DFT results

Crystal; Space group; System; Theory; Energy of hydrogen adsorption with the regularized-restored SCAN (r²SCAN) functional [eV]
Ti2CN; P4/nmm; (001) slab, slab: large; r2SCAN; 0.59